{"compound": "ZnSc2GeN4", "space_group": "I-4, #82", "system": "biaxially strained by +2.4% in the (110) plane, cell otherwise fixed", "method": "r²SCAN", "remark": "without LO-TO splitting", "highest zone-center phonon [cm-1]": 659}
{"compound": "CdBa2C3N6", "space_group": "C2/m, #12", "method": "PET-MAD-S 1.6 (machine-learned potential)", "formation energy [eV/atom]": -0.67}
{"compound": "cubic spinel In2CdO4", "method": "HSE", "calculated band gap [eV]": 2.54}
{"compound": "VZrSi", "space_group": "P4/nmm, #129", "system": "fixed NbVSi cell", "method": "PBEsol+SOC", "calculated band gap [eV]": 0.00}
{"compound": "In2TlRbCl4", "space_group": "P2/m, #10", "system": "under biaxial strain of +1.2% in the (010) plane", "method": "OFR2", "energy relative to the unstrained cell [meV/atom]": -0.465, "mean in-plane stress, positive in tension [GPa]": 0.305}
{"compound": "Ag2SrGeP", "space_group": "I4mm, #107", "method": "MACE-MPA-0 (machine-learned potential)", "volume [Å³/atom]": 21.2}
{"compound": "Sc2MnRu2Sn", "space_group": "P-3m1", "method": "GGA-PBEsol", "elastic constant C13 [GPa]": 95.00, "elastic constant C33 [GPa]": 238.0, "elastic constant C44 [GPa]": 70.08, "largest spin moment on one atom [μB]": 3.010, "Poisson's ratio (Hill average)": 0.290, "longitudinal speed of sound in a polycrystal [km/s]": 5.499}
{"compound": "KBC", "space_group": "P-6m2", "method": "PET-OMat-S (machine-learned potential)", "formation energy [eV/atom]": 0.24}
{"compound": "AgCoHf4", "space_group": "P4/mmm, #123", "method": "r2SCAN+rVV10", "formation energy [eV/atom]": -0.18}
{"compound": "AlTi4O2S", "space_group": "P-6m2, #187", "method": "DFT-LDA", "density of states within about 0.2 eV of the Fermi level [states/eV per atom]": 0.709}
{"compound": "Cs2PbCl2At2", "space_group": "I4/mmm", "system": "+1% uniaxial strain along [110]", "method": "r²SCAN", "static dielectric constant": 11.2}
{"compound": "La4ZnMgN4", "space_group": "Cmmm, #65", "method": "rev-vdW-DF2", "remark": "doubtful: it includes the strain energy of another functional's geometry", "energy of mixing from MgLa2N2 and ZnLa2N2 in the I4/mmm structure [meV/atom]": 7.711}
{"compound": "ZnPdLa2As2O2", "space_group": "P-4m2, #115", "system": "under biaxial strain of +1.6% in the (110) plane", "method": "r²SCAN", "calculated band gap [eV]": 0.00}
{"compound": "GaInAs2", "space_group": "Cm, #8", "method": "SCAN+rVV10", "energy of mixing from InAs and GaAs in the P63mc structure [meV/atom]": 9.701}
{"compound": "HgO", "space_group": "R3m, #160", "system": "fixed CdO cell", "method": "MS2", "density of states within about 0.2 eV of the Fermi level [states/eV per atom]": 0.099}
{"compound": "CdZnHgSe3", "space_group": "Cc, #9", "method": "r2SCAN+SOC", "remark": "doubtful: it includes the strain energy of another functional's geometry", "formation energy [eV/atom]": -0.62}